First-principles data

PBE0-D3(BJ) run on gas-phase reaction ZnMe(SH) → ZnMe + SH (remark: not checked against measurements) finished: bond dissociation enthalpy at 298 K = 355.8 kJ/mol, reaction entropy at 298 K and 1 bar = 124 J/(mol K)